formula, symmetry, system, theory, density of states N(E) averaged over approximately E_F ± 0.2 eV [states/eV per atom]
hexagonal PdTiNi₂Ge₂, P-6m2, -, MS-B86bl, 0.696
trigonal Ta₂HfSiC₄, P3m1, on the lattice of Ta2TiSiC4, LDA, 0.431